Calculated properties

| formula | space group | system | method | result |
|---|---|---|---|---|
| Al2 As2 Ga3 Sb3 | Imm2 | - | GGA-PBEsol | ΔHf -0.19 eV/atom |
| Re2FeCu | Pmm2 | - | GGA-PBE | ΔHf 0.22 eV/atom |
| Hf1 N5 Ti4 | I4/m | (100) biaxial strain, ε = -3% | r²SCAN | lattice parameter c 4.180 Å; theoretical density 7.630 g/cc; average nearest-neighbor distance 2.074 Å; minimum distance from N to its nearest neighbors 2.053 Å; distance from N to its farthest first-shell neighbor 2.217 Å; (100) out-of-plane strain 1.816 % |
| Se1 Te1 W1 | P6_3mc | - | PBE+D3(BJ) | average volume per atom 21.9 A^3/atom |